Within HSE, ordered PbS0.2Te0.8 (space group C2/m) is found to have a calculated band gap of 1.07 eV.
CaZnO2 (space group P3121) was studied in r2SCAN+D3(BJ), where its mean electron effective mass equals 0.40 electron masses.
V3RhPt4 (space group Amm2) was studied in r²SCAN, where its formation energy equals -0.54 eV per atom.
Within GGA-PBEsol, the (001) facet of PtBiS (space group P213) (9.4 Å thick film) is found to have a work function of 4.46 eV.
Within HSEsol, a neutral missing Sc atom (4-fold site) in Sc2InN (space group Cmcm) (supercell of 32 atoms) is found to have a density of states within about 0.4 eV of the Fermi level of 0.386 states/eV per atom.
Within LDA, N substituting for O (site 1 of 4) in BaCaSn2O6 (space group Pmn21) (1 in 24) is found to have a net spin moment of the cell of 1 μB and a largest spin moment on one atom of 0.666 μB.
Within r2SCAN+D3(BJ), ordered TaTe4I0.5Cl0.5 (space group P1) is found to have a formation energy of -0.42 eV per atom.
Within vdW-DF-C09, LaSc2Ga4 (space group Immm) is found to have a calculated band gap of 0.00 eV.
Within GGA-PBEsol, La2In2Zn2TeSe5 (space group Pm) is found to have a volume of 29.6 Å³ per atom.
Within HSE, RbCdIrCl6 (space group C2) is found to have a calculated band gap of 3.85 eV.
Within HISS, an As atom occupying a Si lattice site in wurtzite-derived BeSiN2 (1 out of 8) (remark: doubtful: the cell isn't fully relaxed) is found to have a calculated widest gap near the Fermi level of 3.613 eV, a calculated gap between filled and empty levels of 2.109 eV, a net spin moment of the cell of 1 μB and a largest spin moment on one atom of 0.221 μB.
A neutral missing S atom (site 2 of 3) in ordered W0.25Mo0.75S0.75Te1.25 (space group Pm) (24-atom host supercell, chemical potentials taken from the elemental phases) was studied in rVV10, where its formation energy equals 3.33 eV.
Within r2SCAN+rVV10, a freestanding sheet of AuSb2S2 (space group P21/m) (1-layer slab) is found to have a mean distance to the nearest neighbour of 2.451 Å, a height between the outermost atoms of 8.238 Å, a lattice constant a of 3.830 Å and a lattice constant b of 6.905 Å.
BaSrSbCl (space group R3m) was studied in HISS, where its volume equals 37.7 Å³ per atom.
The (11-20) facet of Cs2NaFeH6 (space group P-3m1) (12.3 Å thick film) was studied in HSE, where its electron affinity equals 1.40 eV.
Within MACE-MPA-0 (machine-learned potential), Ru4Co7Ni (space group P3m1) is found to have a formation energy of 0.12 eV per atom.